[DFT-HSE06] hexagonal gallium mononitride, osmium substitutional on gallium (Os_Ga), charge +2, spin 1/2, about Cs symmetry, nucleus: N with 1 Os at 1.88 Å and 3 Ga at 2.02 to 2.06 Å, 1.88 Å from the atom with the most spin, mean of 2 alike: p-projected spin magnetization within the atom's PAW sphere = 0.038 electrons